Calculated properties

* CsCdF2I (Pmmm), +1% biaxial strain in the (001) plane, other dimensions held: PET-OMat-S (machine-learned potential) strain energy Es 1.268 meV atom⁻¹, average in-plane normal stress (+ tensile, − compressive) 0.714 GPa
* intermetallic Mn6Pt5Cu (Pmmm): DFT (PBE) unit-cell edge length a 2.913 Å, unit-cell parameter b 6.949 Å, unit-cell parameter c 8.766 Å, mass per unit volume 12.81 g/cm^3, mean NN distance 2.682 Å, shortest bond length from Pt to its first coordination sphere 2.673 Å